Calculated properties

an O vacancy in amorphous InGaZnO4 of low density (4.75 g/cm³), 168-atom sample no. 8, Fermi level at the conduction band minimum, against ½O2
functional: HISS
remark: a learned potential made the glass; not checked against measurements; the highest saddle's energy is only estimated; corrected for the glass's own relaxation; a lower path may be missing
E_f + E_m (lowest formation energy, long-range migration barrier), q = +2: 5.32 eV

CH₃CH₂CH₂/ε-TaN(101̄1) (N-terminated surface)
functional: RPBE//rev-vdW-DF2
remark: the same calculation in rev-vdW-DF2 missed its lab check
E_form using CH₄ gas and H₂ gas as references: 1.80 eV

beta-Si₃N₄ (0001) (clean surface), Si atom (bonded to 4 H) of intact adsorbed SiH4, areal coverage of 0.67 per square nanometer
functional: PBEsol ΔSCF on r2SCAN+rVV10 geometries
remark: not checked against measurements; the surface is metastable, as it has a lower form; at best metastable, as a reacted form is lower
ΔBE(Si 2p3/2) vs. gas-phase SiH₄ (reference Si bonded to 4 H): -0.50 eV

the gas-phase protolysis IrH(CO)4 + HCl → IrCl(CO)4 + H2
functional: PW6B95-D3(BJ)//ωB97X-D3(BJ)
remark: the same calculation in ωB97M-V missed its lab check on transition metals' reaction enthalpies
enthalpy change from reactants to products at 298 K: 12.6 kJ/mol

β-Mo₂N(001) slab with a layer of Cl adatoms on its Mo/N-terminated surface, surface cell area 1.08 nm²
functional: rev-vdW-DF2
remark: not checked against measurements
mean energy of formation per adsorbate from Cl₂(g) at 0.9 per nm²: -2.82 eV
mean energy of formation per adsorbate from Cl₂(g) at 3.7 per nm²: -2.81 eV
mean energy of formation per adsorbate from Cl₂(g) at 5.6 per nm²: -2.79 eV
mean energy of formation per adsorbate from Cl₂(g) at 6.5 per nm²: -2.67 eV
mean energy of formation per adsorbate from Cl₂(g) at 7.4 per nm²: -2.55 eV
mean energy of formation per adsorbate from Cl₂(g) at 9.3 per nm²: -2.36 eV

polycrystalline C54 TiSi2 interconnect line with a 1 nm nonconducting liner, aspect ratio 2, 295 K, diffuse walls, grain length = line width
functional: r2SCAN + a Boltzmann-Landauer line model
remark: not checked against measurements; some of the line model's inputs missed their lab checks; the comparison may favor copper
ratio of line resistance to that of Cu with a 2 nm liner, 10 nm trench: 2.90
ratio of line resistance to that of Cu with a 2 nm liner, 20 nm trench: 4.19
ratio of line resistance to that of Cu with a 2 nm liner, 50 nm trench: 5.31

pristine (111) facet of Cu, ordered monolayer of the alkyne C14H26 (R-C≡CH → RCC* + ½ H2, R = dodecyl)
functional: optB88-vdW on rev-vdW-DF2 geometries
remark: this kind of calculation missed its lab check
packing density with the lowest energy per molecule among 3.64, 4.55 and 5.21: 4.55 molecules/nm²

amorphous In-Ga-Zn oxide (In:Ga:Zn = 1:3:2), Ga atom (neighbours O at 1.85, 1.86, 1.91 and 1.94 Å; H at 1.95 Å; nearest metal In at 2.99 Å; 1.92 Å from the defect) at an O vacancy holding one H (charge 0; as H on metal; the missing O was bonded to 2 Ga and 1 Zn; nearest metals Ga at 1.9 Å, Zn at 1.9 Å, Ga at 2.5 Å, Ga at 3.2 Å and In at 3.4 Å)
functional: LAK on r2SCAN geometries
remark: a learned potential made the glass; this form is never the stable one in HSE06
local s spin magnetization inside the PAW sphere: 0.004 electrons
l = 1 projected spin population in the atom's PAW augmentation sphere: 0.005 electrons
spin-up minus spin-down d occupation in the atom's PAW sphere: 0.002 electrons

F atom loss from gaseous SF₄Br to form SF₃Br
functional: r2SCAN-D4//ωB97X-D3(BJ)
remark: not checked against measurements; a species has a lower, rearranged form; the neutral has a lower form
dissociation energy at 0 K: 1.81 eV

an isolated pair of neutral H and Se atoms, lowest electronic state found, relative to the separate atoms
functional: scalar-relativistic ωB97M-V
remark: not checked against measurements
interatomic potential energy U(r) at r = 0.05 Å: 6615.0 eV
interatomic potential energy U(r) at r = 0.07 Å: 4147.8 eV
interatomic potential energy U(r) at r = 0.1 Å: 2435.9 eV
interatomic potential energy U(r) at r = 0.125 Å: 1702.1 eV
interatomic potential energy U(r) at r = 0.15 Å: 1241.7 eV
interatomic potential energy U(r) at r = 0.2 Å: 712.4 eV

AsGa (space group F4̄3m), Mg_Ga at the perfect screw dislocation, Burgers vector 1/2⟨110⟩, line along ⟨110⟩, core structure: glide set, reconstructed with a double period, one defect per 16.0 Å of line
functional: HSE06 on r2SCAN geometries
remark: not checked against measurements
thermodynamically stable defect charge state at the core, midgap Fermi level: -1 e
stable q (bulk site, E_F − E_V = E_g/2): -1 e
ε(+1/-1) − E_VBM,bulk at the core: 0.43 eV

InGaZnO₄ in the R3m structure with 11.1% Mg occupancy of the Zn positions (dopant density 1.4×10²¹ cm⁻³), non-SOC calculation, crystal with distinct Ga and Zn layers, ordered array of charge-neutral dopants, undoped lattice constants from r2SCAN
functional: LAK on r2SCAN geometries
remark: not checked against measurements
number of delocalized host-band carriers per dopant atom: 0.00

Ni(PF₃)₄* → Ni(PF₃)₃* + PF₃* on Ni/Si-terminated NiSi(111) with 13.0 Si/nm² preadsorbed, surface cell area 1.54 nm²
functional: rev-vdW-DF2
remark: this method missed its lab check on clean surfaces' barriers; the surface itself rearranges; the search may have missed a lower arrangement of the layer
transition-state energy relative to the adsorbed reactant: 0.75 eV
E_a of the reverse step, with the products adsorbed apart as the reference: 1.21 eV
energy of the activated complex relative to the reactant in the gas phase: 0.19 eV

gas-phase reaction SiMe(NMe2)3 + NH3 → Si(NH2)(NMe2)3 + CH4
functional: PBE0-D3(BJ)
reaction enthalpy change, ΔH_rxn (298 K): -63.4 kJ/mol
ΔS(298 K, 1 bar) for the reaction: -6 J/(mol K)

the gas-phase dissociative ionization e⁻ + TaCl2(OMe) → TaCl2 + OCH3⁺ (rearranged) + 2 e⁻
functional: ωB97M-V//ωB97X-D3(BJ)
remark: not checked against measurements; spin-contaminated; a ground state's spin is unsure
thermodynamic energy threshold E_thr at 0 K: 12.32 eV

clean Si(001)-2×1, band of the wag of SiH2 bonded to two Ge (one mode per cell) at the reacting site after the step SiH2(g) → SiH2* (at the two atoms of one dimer (bare Ge and bare Ge)), 2.4 nm² cell
functional: GGA-PBEsol
remark: not checked against measurements; the product may have lower forms
IR intensity per cell with the field normal to the surface: 0.1 km/mol